{"compound": "MgO", "space_group": "Fm-3m", "system": "(001) surface, 17.0 Å film", "method": "PBE", "mean NN distance [angstrom]": 2.121, "distance between the top and bottom atomic planes of the slab [angstrom]": 14.94, "closest atom–atom distance [angstrom]": 2.106}